Computed values

MACE-MPA-0 (machine-learned potential) predicts that calcite (CaCO3) has an energy relative to the Pnma structure of -12.06 meV/atom. SevenNet-l3i5 (machine-learned potential) gives Hf2ZrSiO8 in Pmm2 a volume of 11 Å³ per atom. SCAN predicts that AsCuS2 in P3m1 has a hole mass (harmonic mean over directions) of 0.358 m_e. GGA-PBEsol predicts that In2AlNSb2 in I-4m2 (biaxially strained by -1% in the (001) plane) has a density of states within about 0.2 eV of the Fermi level of 0.352 states/eV per atom, an energy relative to the unstrained cell of 0.749 meV/atom and a mean in-plane stress, positive in tension of -0.373 GPa. SCAN gives Se in P3121 (remark: doubtful: it relaxed to a cell whose proportions differ from the given one's by over 8%) a mean electron effective mass of 0.26 electron masses. PBE+U gives Ca3CoNiO6 in R-3c a net magnetic moment of 0.3 μB per atom. r²SCAN+rVV10 gives SnWS2Se2 in P3m1 a density of states within about 0.2 eV of the Fermi level of 0.209 states/eV per atom. GGA-PBEsol gives RuTiS4 in Cmmm (7.5 GPa) a volume of 17 Å³ per atom. RPBE predicts that IrAl5 in R-3c (biaxially strained by +1.6% in the (0001) plane) has a volume of 16 Å³ per atom. r²SCAN gives Ta3As5 in Pmmm (at 8 GPa) a longest distance from Ta to its first shell of neighbours of 2.801 Å and a change in volume of -4.726 %. AM05 gives TaAl2 in P6222 (4 GPa) a volume of 16 Å³ per atom. vdW-DF2 predicts that GaSbN2 in P3m1 (0.5 GPa) (remark: doubtful: the gap is so narrow that the bands may be crossed or inverted) has a theoretical smallest direct gap of 0.605 eV. r²SCAN+rVV10 predicts that ScVAs2Cl2 in Pm has a theoretical smallest direct gap of 0.500 eV. GGA-PBEsol predicts that BaCaTi2O6 in Fm-3m has a lowest optical phonon at the zone centre (negative if imaginary) of -142.8 cm⁻¹, a mean electronic relative permittivity of 6.564, a long-wavelength refractive index (mean over directions) of 2.562 and a birefringence (extraordinary less ordinary index) of 0.000. PBE+D3(BJ) predicts that WMo3S8 in P-6m2 (under biaxial strain of +2% in the (0001) plane, other dimensions fixed) has a mean electron effective mass of 0.63 electron masses. PET-OMat-S (machine-learned potential) gives ZrTiO4 in C2/m (biaxially strained by -0.75% in the (010) plane) a lowest optical phonon at the zone centre (negative if imaginary) of 103.0 cm⁻¹.